Computed values

Si–O bond cleavage in Si(OH)$_{3}$-OSiH$_{3}$ (SiO$_{2}$ cluster model) by OH⁻ and N(CH$_{3}$)$_{4}$⁺ in aqueous solution (associative reaction path, 1 M etchant as a preformed complex, 3 added explicit waters) was studied in PBE0-D3(BJ)/SMD//B3LYP-D4 (remark: this method missed its lab check), where its overall free-energy barrier ΔG‡ (25 °C, largest climb from the reactants or any earlier minimum) equals 59.3 kJ mol⁻¹ and its lg(k/s⁻¹) per bond from Eyring theory at 25 °C and c(preassociated etchant) = 1 mol/L equals 2.4.

beryllium- and germanium-codoped wurtzite AlN, with 4.17% and 4.17% of cation sites occupied, respectively (fully relaxed, single Al$_{44}$Be$_{2}$Ge$_{2}$N$_{48}$ SQS) was studied in LDA, where its stiffened longitudinal acoustic velocity along c equals 10.78 km s⁻¹.

Within r²SCAN+rVV10, the etch step (*O)2SiF2 + CHF3(g) → (*O)SiF3 + *OCHF2 (CHF3 breaking the Si-O back bond; once the site has reacted with 1 HF) on α-cristobalite SiO2(101) with 4.9 single silanols per nm² (1.63 nm² cell) is found to have a d(Si–F) of the new bond in the product of 1.56 Å and a d(O–C) of the new bond in the product of 1.38 Å.

Within r²SCAN-D4//ωB97X-D3(BJ), the gas-phase dissociative electron attachment e⁻ + AsMe2(SMe) → AsMe(SMe) + CH3⁻ (remark: not checked against measurements) is found to have a thermodynamic threshold (T = 0 K) of 2.44 eV.

one Mo atom on free-standing monolayer h-BN with a six-atom hole (one ring) was studied in r²SCAN+rVV10 (remark: this method missed its lab check), where its maximum binding energy over all sites, relative to the free atom (positive = bound) equals 5.65 eV, its relative energy of the deepest site (zero: Mo atom in its bulk) equals 0.34 eV and its energy at the most stable site relative to an adatom on the pristine sheet equals -5.40 eV.

A C atom (in C2H4O; bonded to H, O and C, and to Si of the surface) of reacted MeCHO (inserted into a surface Si-Si bond) on OH/H-terminated Si(100)-(2×1) (one of each per dimer, all OH on the same side of the dimer row) (coverage 0.85 × 10¹⁴ cm⁻²) was studied in r²SCAN ΔSCF on r²SCAN+rVV10 geometries (remark: other products may be lower), where its C 1s core ionization energy (relative to the vacuum level of the surface with no adsorbate, calibrated using one experimental peak) equals 290.21 eV.

The reaction OH* + AcOH → OAc* + H2O (AcOH = acetic acid) on disordered RuO2 layer on Ru(0001), with 3.8 OH per nm² (a model of ruthenium's native oxide) (1.57 nm² cell) was studied in r²SCAN+rVV10 (remark: one patch of a glass that a learned potential made; the path is probably at a poor site), where its d(Ru–O) of the new bond in the product equals 2.11 Å.

Within CCSD(T)//ωB97X-D3(BJ), the gas-phase ion-pair formation e⁻ + ZrMe → Zr⁺ + CH3⁻ + e⁻ (remark: not checked against measurements; a ground state's spin is unsure; spin-contaminated; an atom's spin-orbit lowering may be too small) is found to have a thermodynamic threshold (T = 0 K) of 9.14 eV.

the reaction Ni(CH3C(CH2)CH3)Cl* → NiCl* + CH3C(CH2)CH3* on Al/Ni-terminated NiAl(110) was studied in r²SCAN+rVV10//rev-vdW-DF2 (remark: the same calculation in rev-vdW-DF2 missed its lab check; only an estimate, as no saddle converged), where its intrinsic activation energy of the surface step, from the adsorbed reactant equals 1.35 eV.

the aqueous cleavage of the Si-Si bond of Si(OH)-Si across the dimer of a nine-atom cage cut from Si(100) and capped with H (a cluster model of silicon) by HF (3 extra explicit H2O, [etchant] = 1 M, associative pathway) was studied in r²SCAN-D4/SMD//B3LYP-D4 (remark: this method missed its lab check; the change with temperature is unreliable), where its log10 of the Eyring rate constant per bond (s⁻¹) at 80 °C and 1 M etchant equals 2.7.

The complex formed by a vacant Si site and substitutional F on the C site in 4H-SiC (energetically preferred configuration in each charge state) was studied in r2SCAN (remark: not checked against measurements), where its ε(0/-1) − E$_{v}$ equals 1.73 eV, its pressure coefficient of ε(0/-1) − E$_{V}$ equals 5 meV/GPa and its d[E$_{C}$ − ε(0/-1)]/dP equals -2 meV/GPa.

Within r2SCAN, a-In-Ga-Zn-O (In:Ga:Zn = 1:3:6) containing an O_i defect (at a site where it rests at charge 0 as a peroxide ion, with O bonded to Zn at 2.04 Å, In at 2.27 Å, Zn at 2.34 Å, and O bonded to Zn at 1.99 Å, Zn at 2.12 Å, Fermi level at the conduction band minimum, against ½O2) (remark: a learned potential made the glass; not checked against measurements, and a related check on crystals missed; one site in one model) is found to have an E$_{f}$ (q = 0) of 0.82 eV and an E$_{f}$ (q = -2) of -0.90 eV.